Relaxed structures from a DFT study of F on S's site at the intrinsic stacking fault on (111) in ZnS (F-43m)

They can include metastable forms and reference structures, such as a clean host or a free molecule. Learned potentials proposed many of the starting structures, and made any amorphous part.

A guest at one site (FS95Zn96, charge +1), relaxed in r2SCAN:
192
Lattice="11.4345 -6.6017 0 0 13.2034 0 0 0 24.9151" pbc="T T T"
S 5.718 -3.3 2.328
S 9.532 -3.302 2.326
S 0.002 -0.001 2.325
S 3.811 0.001 2.325
S 7.622 0 2.328
S 1.908 3.3 2.325
S 5.717 3.302 2.323
S 9.527 3.3 2.326
S 0.001 6.602 2.325
S 3.811 6.604 2.326
S 7.624 6.601 2.325
S 1.905 9.903 2.323
Zn 7.624 -4.402 3.1
Zn 1.906 -1.101 3.103
Zn 5.716 -1.099 3.104
Zn 9.53 -1.101 3.1
Zn 0.003 2.199 3.103
Zn 3.813 2.201 3.103
Zn 7.62 2.2 3.104
Zn 1.906 5.501 3.1
Zn 5.716 5.502 3.1
Zn 9.529 5.502 3.1
Zn -0.001 8.804 3.1
Zn 3.81 8.806 3.104
S 7.621 -4.4 5.437
S 11.433 -4.4 5.442
S 1.902 -1.096 5.444
S 5.711 -1.096 5.442
S 9.527 -1.099 5.437
S 3.806 2.203 5.444
S 7.611 2.2 5.442
S 11.429 2.207 5.439
S 1.902 5.505 5.438
S 5.709 5.504 5.439
S 9.524 5.503 5.438
S 3.807 8.813 5.442
Zn 9.526 -5.501 6.209
Zn 3.807 -2.19 6.222
Zn 7.619 -2.198 6.202
Zn 11.433 -2.198 6.209
Zn 1.902 1.103 6.217
Zn 5.706 1.1 6.222
Zn 9.522 1.104 6.204
Zn 3.804 4.404 6.213
Zn 7.616 4.403 6.204
Zn 11.429 4.407 6.213
Zn 1.901 7.707 6.204
Zn 5.712 7.706 6.204
S 7.612 -2.194 8.542
S 9.518 1.107 8.545
S 7.614 4.405 8.545
S 1.898 7.709 8.545
S 5.706 7.709 8.545
S 9.523 -5.499 8.553
S 3.803 -2.179 8.571
S 11.43 -2.196 8.553
S 1.894 1.107 8.568
S 5.695 1.098 8.571
S 3.798 4.402 8.558
S 11.428 4.413 8.558
Zn 11.426 -6.592 9.336
Zn 5.71 -3.296 9.317
Zn 9.516 -3.293 9.308
Zn 7.615 0.004 9.317
Zn 11.425 0.009 9.312
Zn 1.894 3.304 9.336
Zn 5.711 3.306 9.318
Zn 9.52 3.307 9.317
Zn 3.802 6.607 9.317
Zn 7.611 6.606 9.312
Zn 1.899 9.906 9.318
Zn 3.786 0.015 9.37
S 5.707 -3.293 11.666
S 9.508 -3.288 11.653
S 7.611 0.006 11.666
S 11.422 0.014 11.658
S 1.887 3.317 11.707
S 5.716 3.306 11.667
S 9.523 3.31 11.665
S 3.801 6.603 11.665
S 7.605 6.606 11.658
S 11.411 6.61 11.707
S 1.901 9.902 11.667
S 3.752 0.035 11.758
Zn 7.609 -2.192 12.444
Zn 11.396 -2.176 12.428
Zn 5.713 1.108 12.424
Zn 9.519 1.111 12.438
Zn 3.82 4.41 12.437
Zn 7.621 4.411 12.442
Zn 11.431 4.39 12.437
Zn 1.897 7.7 12.442
Zn 5.703 7.706 12.438
Zn 9.488 7.724 12.428
Zn 3.803 11.003 12.424
Zn 1.829 1.145 12.46
F 1.541 1.311 14.641
S 9.52 -5.468 14.768
S 7.603 -2.189 14.788
S 11.401 -2.209 14.768
S 5.748 1.125 14.78
S 9.557 1.125 14.781
S 3.785 4.329 14.778
S 7.634 4.402 14.784
S 1.911 7.692 14.784
S 5.71 7.665 14.781
S 3.806 10.964 14.78
S 0.049 11.062 14.778
Zn 11.407 -6.544 15.519
Zn 1.842 3.296 15.519
Zn 9.497 -3.282 15.584
Zn 7.679 0.012 15.575
Zn 5.732 3.326 15.595
Zn 9.559 3.333 15.565
Zn 0.008 6.598 15.571
Zn 3.799 6.56 15.565
Zn 7.631 6.597 15.571
Zn 5.735 9.848 15.575
Zn 1.891 9.878 15.595
Zn 4.229 -0.241 15.729
S 0.052 0.022 17.835
S 1.913 3.246 17.835
S 9.532 -3.302 17.905
S 3.823 -0.006 17.929
S 7.635 0.001 17.901
S 5.741 3.303 17.909
S 9.556 3.304 17.891
S 0.011 6.583 17.896
S 3.823 6.577 17.891
S 7.645 6.602 17.896
S 1.916 9.881 17.909
S 5.723 9.892 17.902
Zn 7.632 -4.407 18.696
Zn 5.756 -1.123 18.72
Zn 9.539 -1.105 18.696
Zn 0.001 2.201 18.687
Zn 3.836 2.222 18.684
Zn 7.653 2.204 18.689
Zn 1.916 5.466 18.657
Zn 5.74 5.507 18.693
Zn 9.565 5.51 18.657
Zn 0.007 8.78 18.693
Zn 3.824 8.775 18.689
Zn 1.9 12.071 18.684
S 7.631 -4.405 21.019
S 1.914 -1.104 21.004
S 5.727 -1.106 21.029
S 9.537 -1.105 21.019
S 0.01 2.195 21.004
S 3.819 2.196 21.004
S 7.638 2.2 21.012
S 1.916 5.48 20.987
S 5.731 5.5 21.015
S 9.553 5.504 20.987
S 0.009 8.792 21.015
S 3.819 8.79 21.012
Zn 9.539 -5.507 21.796
Zn 7.637 -2.208 21.81
Zn 1.914 1.096 21.795
Zn 5.73 1.104 21.798
Zn 9.537 1.095 21.805
Zn 0.01 4.396 21.796
Zn 3.823 4.398 21.796
Zn 7.645 4.405 21.789
Zn 1.914 7.681 21.789
Zn 5.726 7.698 21.805
Zn 0.009 10.995 21.796
Zn 3.815 10.991 21.798
S 9.536 -5.505 24.123
S 7.629 -2.203 24.135
S 1.912 1.097 24.122
S 5.722 1.1 24.125
S 9.533 1.098 24.131
S 0.007 4.397 24.123
S 3.817 4.399 24.123
S 7.633 4.402 24.119
S 1.91 7.694 24.119
S 5.722 7.7 24.131
S 0.005 11 24.123
S 3.814 10.999 24.125
Zn 5.72 -3.303 24.911
Zn 9.536 -3.305 24.908
Zn 0.006 -0.004 24.907
Zn 3.816 -0.002 24.907
Zn 7.626 -0.001 24.911
Zn 1.912 3.298 24.907
Zn 5.726 3.302 24.904
Zn 9.533 3.299 24.909
Zn 0.005 6.598 24.907
Zn 3.815 6.599 24.909
Zn 7.63 6.6 24.907
Zn 1.909 9.895 24.904

A guest at one site (FS95Zn96, charge +1), relaxed in r2SCAN:
192
Lattice="11.4345 -6.6017 0 0 13.2034 0 0 0 24.9151" pbc="T T T"
F 11.086 -6.4 2.192
S 5.705 -3.294 2.321
S 9.508 -3.313 2.302
S 3.845 0.016 2.311
S 7.655 0.022 2.317
S 1.878 3.232 2.316
S 5.728 3.297 2.319
S 9.574 3.359 2.316
S 0.009 6.595 2.318
S 3.809 6.564 2.317
S 7.623 6.626 2.302
S 1.909 9.866 2.31
Zn 7.601 -4.388 3.112
Zn 11.378 -4.414 3.063
Zn 5.777 -1.093 3.107
Zn 9.544 -1.106 3.104
Zn 3.825 2.219 3.124
Zn 7.653 2.23 3.102
Zn 11.425 2.18 3.124
Zn 1.896 5.461 3.102
Zn 5.73 5.492 3.104
Zn 9.51 5.556 3.064
Zn 3.835 8.747 3.107
Zn 2.322 -1.341 3.266
S 7.63 -4.405 5.435
S 5.732 -1.102 5.434
S 9.543 -1.121 5.429
S 0.01 2.143 5.377
S 3.837 2.2 5.44
S 7.652 2.201 5.428
S 1.92 5.476 5.427
S 5.743 5.499 5.429
S 9.583 5.522 5.377
S 0.014 8.781 5.44
S 3.821 8.791 5.435
S 1.919 -1.108 5.467
Zn 9.531 -5.502 6.225
Zn 7.637 -2.208 6.228
Zn 1.935 1.12 6.222
Zn 5.748 1.101 6.223
Zn 9.54 1.077 6.225
Zn 0.014 4.366 6.193
Zn 3.837 4.403 6.225
Zn 7.66 4.407 6.194
Zn 11.433 4.367 6.222
Zn 1.921 7.675 6.223
Zn 5.731 7.694 6.228
Zn 3.854 -2.225 6.254
S 9.541 -5.508 8.542
S 1.916 1.094 8.54
S 5.734 1.098 8.546
S 9.541 1.089 8.547
S 0.013 4.379 8.523
S 3.828 4.397 8.547
S 7.649 4.402 8.523
S 1.917 7.689 8.546
S 0.011 10.997 8.54
S 3.824 -2.208 8.563
S 7.634 -2.207 8.55
S 5.729 7.696 8.55
Zn 5.734 -3.31 9.347
Zn 9.541 -3.307 9.336
Zn 0.01 -0.006 9.335
Zn 3.827 0.002 9.337
Zn 7.635 -0.007 9.342
Zn 1.92 3.297 9.335
Zn 5.741 3.302 9.327
Zn 9.54 3.291 9.335
Zn 0.011 6.581 9.327
Zn 3.824 6.596 9.342
Zn 7.635 6.594 9.336
Zn 1.912 9.889 9.337
S 5.725 -3.305 11.675
S 9.538 -3.306 11.667
S 0.008 -0.004 11.665
S 3.818 -0.002 11.668
S 7.63 -0.004 11.671
S 1.913 3.297 11.665
S 5.729 3.299 11.661
S 9.536 3.297 11.665
S 0.007 6.593 11.661
S 3.819 6.598 11.671
S 7.632 6.596 11.667
S 1.911 9.898 11.668
Zn 9.536 -5.506 12.456
Zn 3.817 -2.203 12.456
Zn 7.633 -2.205 12.458
Zn 1.912 1.098 12.456
Zn 5.724 1.1 12.455
Zn 9.539 1.095 12.453
Zn 0.008 4.397 12.458
Zn 3.821 4.396 12.453
Zn 7.631 4.397 12.458
Zn 1.91 7.696 12.455
Zn 5.726 7.696 12.457
Zn 0.006 10.999 12.456
S 9.531 -5.503 14.792
S 3.813 -2.201 14.793
S 7.628 -2.202 14.792
S 1.906 1.1 14.792
S 5.718 1.099 14.791
S 9.532 1.101 14.789
S 0.003 4.402 14.794
S 3.813 4.398 14.789
S 7.624 4.398 14.794
S 1.907 7.703 14.791
S 5.721 7.699 14.792
S 0.001 11.003 14.792
Zn 5.72 -3.302 15.566
Zn 9.533 -3.302 15.571
Zn 0.001 -0.001 15.571
Zn 3.812 0 15.57
Zn 7.626 0 15.564
Zn 1.908 3.3 15.571
Zn 5.716 3.298 15.572
Zn 9.531 3.3 15.57
Zn 0.002 6.604 15.572
Zn 3.813 6.6 15.564
Zn 7.626 6.599 15.571
Zn 1.906 9.903 15.57
S 11.431 -6.599 17.91
S 5.717 -3.3 17.903
S 9.528 -3.299 17.909
S 3.805 0.002 17.908
S 7.621 0.002 17.9
S 11.432 0.011 17.91
S 1.901 3.303 17.909
S 5.707 3.298 17.91
S 9.525 3.304 17.909
S 3.808 6.603 17.9
S 7.621 6.601 17.909
S 1.901 9.908 17.909
Zn 7.622 -4.4 18.676
Zn 11.433 -4.4 18.682
Zn 1.9 -1.097 18.684
Zn 5.715 -1.098 18.668
Zn 9.526 -1.095 18.672
Zn 3.801 2.199 18.688
Zn 7.617 2.202 18.673
Zn 11.431 2.211 18.688
Zn 1.902 5.506 18.673
Zn 5.712 5.502 18.672
Zn 9.527 5.503 18.682
Zn 3.809 8.804 18.668
S 7.617 -4.398 21.02
S 11.427 -4.397 21.029
S 1.896 -1.094 21.033
S 5.711 -1.095 21.009
S 9.523 -1.091 21.014
S 3.787 2.196 21.036
S 7.612 2.203 21.015
S 11.427 2.224 21.036
S 1.898 5.51 21.015
S 5.706 5.503 21.014
S 9.522 5.506 21.029
S 3.804 8.806 21.009
Zn 9.521 -5.497 21.785
Zn 3.81 -2.199 21.77
Zn 7.616 -2.192 21.775
Zn 11.427 -2.189 21.78
Zn 1.883 1.097 21.817
Zn 5.707 1.103 21.781
Zn 9.52 1.109 21.782
Zn 3.8 4.405 21.782
Zn 7.61 4.403 21.78
Zn 11.426 4.423 21.818
Zn 1.898 7.71 21.781
Zn 5.707 7.705 21.775
S 9.497 -5.482 24.145
S 3.812 -2.201 24.117
S 7.607 -2.185 24.119
S 11.427 -2.19 24.124
S 5.703 1.105 24.126
S 9.521 1.112 24.126
S 3.798 4.402 24.126
S 7.61 4.403 24.124
S 1.895 7.713 24.126
S 5.696 7.708 24.119
S 1.866 1.088 24.192
S 11.425 4.442 24.192
Zn 11.368 -6.563 24.91
Zn 5.717 -3.301 24.896
Zn 9.511 -3.269 24.88
Zn 3.808 -0.011 24.874
Zn 7.615 0.012 24.893
Zn 11.425 0.01 24.895
Zn 1.895 3.316 24.893
Zn 5.704 3.304 24.895
Zn 9.511 3.303 24.893
Zn 3.797 6.603 24.893
Zn 7.587 6.602 24.881
Zn 1.914 9.911 24.874

A guest at one site (FS95Zn96, charge +1), relaxed in r2SCAN:
192
Lattice="11.4345 -6.6017 0 0 13.2034 0 0 0 24.9151" pbc="T T T"
Zn 9.504 -3.287 -0.001
Zn 5.727 3.321 0.011
Zn 1.893 9.883 0.011
Zn 4.224 -0.239 0.155
S 9.533 -3.303 2.322
S 0.052 0.021 2.264
S 7.635 0 2.322
S 1.913 3.245 2.264
S 5.74 3.301 2.327
S 9.555 3.303 2.315
S 0.011 6.582 2.317
S 3.823 6.578 2.315
S 7.645 6.601 2.317
S 1.917 9.882 2.327
S 5.723 9.892 2.322
S 3.822 -0.006 2.355
Zn 7.633 -4.408 3.115
Zn 5.757 -1.124 3.142
Zn 9.539 -1.106 3.115
Zn -0.001 2.201 3.112
Zn 3.838 2.221 3.109
Zn 7.651 2.202 3.111
Zn 1.916 5.468 3.08
Zn 5.74 5.505 3.113
Zn 9.563 5.509 3.08
Zn 0.008 8.78 3.113
Zn 3.824 8.777 3.111
Zn 1.901 12.07 3.109
S 7.631 -4.406 5.439
S 1.914 -1.105 5.427
S 9.537 -1.105 5.439
S 0.009 2.195 5.429
S 3.819 2.196 5.427
S 7.637 2.2 5.434
S 1.915 5.48 5.41
S 5.731 5.499 5.435
S 9.552 5.503 5.41
S 0.009 8.792 5.435
S 3.819 8.79 5.434
S 5.727 -1.106 5.451
Zn 9.537 -5.507 6.218
Zn 7.637 -2.209 6.231
Zn 1.913 1.096 6.218
Zn 5.73 1.103 6.22
Zn 9.538 1.095 6.226
Zn 0.009 4.396 6.218
Zn 3.823 4.398 6.217
Zn 7.644 4.404 6.21
Zn 1.914 7.682 6.21
Zn 5.726 7.697 6.226
Zn 0.008 10.994 6.217
Zn 3.815 10.99 6.22
S 9.535 -5.505 8.545
S 1.911 1.097 8.544
S 5.721 1.1 8.547
S 0.006 4.397 8.545
S 3.817 4.398 8.544
S 7.632 4.401 8.54
S 1.91 7.694 8.54
S 0.005 11 8.544
S 3.814 10.999 8.547
S 7.628 -2.204 8.555
S 9.533 1.098 8.552
S 5.722 7.699 8.552
Zn 5.719 -3.303 9.336
Zn 9.536 -3.305 9.335
Zn 0.005 -0.004 9.333
Zn 3.816 -0.003 9.333
Zn 7.626 -0.001 9.336
Zn 1.911 3.298 9.333
Zn 5.725 3.302 9.33
Zn 9.533 3.3 9.334
Zn 0.005 6.598 9.334
Zn 3.814 6.598 9.334
Zn 7.629 6.599 9.334
Zn 1.908 9.895 9.33
S 5.715 -3.3 11.671
S 9.53 -3.302 11.671
S 0.001 0 11.669
S 3.81 0.001 11.669
S 7.62 0.001 11.671
S 1.906 3.3 11.669
S 5.716 3.302 11.667
S 9.528 3.303 11.67
S 0.001 6.601 11.671
S 3.809 6.601 11.67
S 7.624 6.601 11.671
S 1.904 9.903 11.667
Zn 7.623 -2.201 12.45
Zn 9.528 1.101 12.448
Zn 5.716 7.702 12.448
Zn 9.529 -5.502 12.453
Zn 3.808 -2.199 12.453
Zn 1.905 1.101 12.454
Zn 5.714 1.102 12.453
Zn 0.001 4.401 12.453
Zn 3.811 4.401 12.453
Zn 7.62 4.4 12.455
Zn 1.905 7.705 12.455
Zn 0 11.003 12.453
S 3.804 -2.194 14.795
S 7.62 -2.199 14.79
S 11.431 -2.197 14.795
S 1.899 1.104 14.796
S 5.707 1.103 14.795
S 9.523 1.104 14.788
S 3.804 4.405 14.795
S 7.61 4.4 14.797
S 11.428 4.406 14.795
S 1.9 7.714 14.797
S 5.712 7.705 14.788
S 9.524 7.703 14.795
Zn 11.43 -6.599 15.57
Zn 5.711 -3.298 15.556
Zn 9.525 -3.299 15.564
Zn 3.802 0.005 15.572
Zn 7.617 0.003 15.556
Zn 11.429 0.006 15.56
Zn 1.901 3.303 15.57
Zn 5.703 3.3 15.576
Zn 9.52 3.303 15.561
Zn 3.805 6.608 15.561
Zn 7.615 6.603 15.561
Zn 1.899 9.914 15.576
S 11.425 -6.596 17.916
S 9.52 -3.296 17.907
S 3.798 0.007 17.92
S 7.613 0.007 17.896
S 11.425 0.01 17.902
S 1.895 3.306 17.916
S 5.69 3.298 17.923
S 9.515 3.305 17.902
S 3.801 6.611 17.902
S 7.609 6.604 17.902
S 1.895 9.927 17.923
S 5.706 9.907 17.896
Zn 11.424 -4.395 18.673
Zn 1.894 -1.077 18.704
Zn 5.712 -1.098 18.658
Zn 9.518 -1.091 18.662
Zn 3.785 2.199 18.704
Zn 7.61 2.205 18.667
Zn 11.423 2.211 18.669
Zn 1.895 5.513 18.667
Zn 5.703 5.506 18.669
Zn 9.513 5.504 18.667
Zn 3.801 8.811 18.667
Zn 7.609 8.806 18.662
S 11.399 -4.381 21.032
S 5.715 -1.099 21.004
S 9.51 -1.083 21.006
S 7.605 2.206 21.012
S 11.424 2.213 21.013
S 1.895 5.513 21.011
S 5.701 5.504 21.013
S 9.513 5.505 21.011
S 3.797 8.814 21.012
S 7.599 8.81 21.006
S 1.894 -1.058 21.079
S 3.769 2.19 21.079
Zn 3.816 -2.191 21.761
Zn 7.62 -2.199 21.783
Zn 11.413 -2.168 21.767
Zn 1.836 1.14 21.798
Zn 5.711 1.091 21.761
Zn 9.517 1.114 21.78
Zn 3.798 4.417 21.78
Zn 7.607 4.406 21.782
Zn 11.414 4.404 21.78
Zn 1.893 7.713 21.782
Zn 5.7 7.705 21.78
Zn 9.489 7.703 21.767
F 1.556 1.302 23.993
S 9.526 -5.476 24.104
S 7.608 -2.192 24.123
S 11.411 -2.212 24.104
S 5.747 1.117 24.113
S 9.557 1.123 24.119
S 3.781 4.334 24.118
S 7.631 4.399 24.121
S 1.912 7.696 24.121
S 5.711 7.665 24.119
S 3.812 10.968 24.113
S 0.043 11.062 24.118
Zn 11.414 -6.546 24.865
Zn 7.68 0.009 24.909
Zn 1.847 3.291 24.865
Zn 9.556 3.331 24.904
Zn 0.012 6.597 24.906
Zn 3.799 6.563 24.904
Zn 7.633 6.594 24.906
Zn 5.738 9.849 24.91

A guest at one site (FS95Zn96, charge +1), relaxed in r2SCAN:
192
Lattice="11.4345 -6.6017 0 0 13.2034 0 0 0 24.9151" pbc="T T T"
S 5.716 -3.3 2.317
S 9.529 -3.3 2.32
S 0.001 0 2.322
S 3.813 -0.001 2.32
S 7.624 0 2.316
S 1.906 3.301 2.32
S 5.719 3.301 2.317
S 9.529 3.3 2.32
S 0.001 6.599 2.317
S 3.812 6.601 2.316
S 7.623 6.601 2.32
S 1.907 9.902 2.32
Zn 7.621 -4.4 3.08
Zn 1.907 -1.101 3.084
Zn 5.72 -1.1 3.086
Zn 9.528 -1.099 3.086
Zn 0.001 2.202 3.084
Zn 3.815 2.202 3.08
Zn 7.623 2.198 3.086
Zn 1.907 5.503 3.086
Zn 5.716 5.501 3.086
Zn 9.528 5.5 3.084
Zn 0.001 8.799 3.08
Zn 3.813 8.8 3.086
S 7.612 -4.395 5.426
S 1.907 -1.101 5.433
S 5.72 -1.1 5.429
S 9.528 -1.099 5.429
S 0.001 2.201 5.433
S 3.824 2.207 5.426
S 7.623 2.198 5.429
S 1.908 5.503 5.429
S 5.716 5.501 5.429
S 9.529 5.501 5.433
S 0.001 8.788 5.426
S 3.813 8.8 5.429
Zn 9.51 -5.491 6.162
Zn 3.819 -2.205 6.19
Zn 7.625 -2.196 6.202
Zn 1.926 1.111 6.162
Zn 5.721 1.096 6.202
Zn 9.524 1.099 6.202
Zn 0.001 4.409 6.19
Zn 3.81 4.406 6.202
Zn 7.616 4.397 6.19
Zn 1.912 7.701 6.202
Zn 5.714 7.697 6.202
Zn 0.001 10.98 6.162
S 9.502 -5.486 8.538
S 3.826 -2.209 8.534
S 7.631 -2.201 8.546
S 1.934 1.116 8.538
S 5.714 1.094 8.546
S 9.526 1.106 8.546
S 0.001 4.417 8.534
S 3.805 4.401 8.546
S 7.61 4.393 8.534
S 1.91 7.708 8.546
S 5.722 7.695 8.546
S 0 10.971 8.538
Zn 0.001 0 8.834
Zn 5.731 -3.309 9.324
Zn 9.543 -3.272 9.325
Zn 3.831 -0.027 9.325
Zn 7.624 0 9.329
Zn 1.892 3.33 9.324
Zn 5.704 3.293 9.324
Zn 9.497 3.298 9.325
Zn 0.001 6.617 9.324
Zn 3.812 6.601 9.329
Zn 7.605 6.574 9.325
Zn 1.939 9.9 9.324
S 9.574 -3.353 11.662
S 5.731 -3.309 11.662
S 3.744 -0.013 11.662
S 7.623 0 11.669
S 1.861 3.249 11.662
S 5.705 3.293 11.662
S 9.552 3.365 11.662
S 0.001 6.617 11.662
S 3.812 6.601 11.669
S 7.691 6.589 11.662
S 1.884 9.967 11.662
F 0 0 12.082
Zn 7.648 -2.218 12.449
Zn 5.691 1.087 12.449
Zn 9.532 1.13 12.449
Zn 3.788 4.384 12.449
Zn 1.904 7.731 12.449
Zn 5.745 7.689 12.449
Zn 9.558 -5.519 12.507
Zn 3.832 -2.212 12.464
Zn 1.877 1.083 12.507
Zn 0 4.424 12.464
Zn 7.603 4.389 12.464
Zn 0.001 11.035 12.507
S 9.547 -5.512 14.804
S 3.82 -2.206 14.788
S 7.633 -2.205 14.778
S 1.888 1.089 14.804
S 5.709 1.094 14.778
S 9.528 1.11 14.778
S 0 4.41 14.788
S 3.803 4.396 14.778
S 7.615 4.396 14.788
S 1.907 7.712 14.778
S 5.726 7.696 14.778
S 0 11.024 14.804
Zn 5.729 -3.308 15.571
Zn 9.535 -3.293 15.579
Zn 0 0 15.625
Zn 3.816 -0.009 15.579
Zn 7.623 0 15.562
Zn 1.9 3.309 15.579
Zn 5.706 3.294 15.571
Zn 9.519 3.301 15.579
Zn 0 6.615 15.571
Zn 3.812 6.601 15.562
Zn 7.619 6.592 15.579
Zn 1.916 9.903 15.579
S 5.72 -3.303 17.896
S 9.53 -3.302 17.901
S 0 0 17.932
S 3.811 -0.001 17.901
S 7.623 0 17.889
S 1.905 3.3 17.901
S 5.715 3.299 17.896
S 9.53 3.302 17.901
S 0 6.604 17.896
S 3.812 6.601 17.889
S 7.625 6.601 17.901
S 1.906 9.904 17.901
Zn 7.623 -4.401 18.684
Zn 1.913 -1.104 18.695
Zn 5.721 -1.101 18.679
Zn 9.529 -1.098 18.679
Zn 0 2.208 18.695
Zn 3.812 2.2 18.684
Zn 7.621 2.198 18.679
Zn 1.907 5.504 18.679
Zn 5.715 5.5 18.679
Zn 9.523 5.497 18.695
Zn 0 8.802 18.684
Zn 3.814 8.8 18.679
S 7.624 -4.402 21.012
S 1.908 -1.102 21.02
S 5.719 -1.101 21.008
S 9.529 -1.099 21.008
S 0 2.202 21.02
S 3.811 2.2 21.012
S 7.622 2.2 21.008
S 1.906 5.502 21.008
S 5.717 5.5 21.008
S 9.527 5.5 21.02
S 0 8.803 21.012
S 3.813 8.801 21.008
Zn 9.528 -5.501 21.793
Zn 3.816 -2.203 21.79
Zn 7.625 -2.2 21.788
Zn 1.907 1.1 21.793
Zn 5.718 1.099 21.788
Zn 9.528 1.101 21.788
Zn 0 4.405 21.79
Zn 3.811 4.401 21.788
Zn 7.62 4.399 21.79
Zn 1.907 7.702 21.788
Zn 5.718 7.7 21.788
Zn 0 11.002 21.793
S 9.529 -5.502 24.127
S 3.813 -2.202 24.123
S 7.624 -2.201 24.121
S 1.906 1.1 24.127
S 5.717 1.099 24.121
S 9.529 1.101 24.121
S 0 4.402 24.123
S 3.811 4.401 24.121
S 7.622 4.4 24.123
S 1.907 7.702 24.121
S 5.718 7.701 24.121
S 0 11.002 24.127
Zn 5.719 -3.302 24.893
Zn 9.53 -3.3 24.896
Zn 0 0 24.897
Zn 3.813 -0.001 24.896
Zn 7.624 0 24.893
Zn 1.906 3.302 24.896
Zn 5.717 3.3 24.893
Zn 9.528 3.3 24.896
Zn 0.001 6.603 24.893
Zn 3.812 6.601 24.893
Zn 7.623 6.601 24.896
Zn 1.907 9.902 24.896
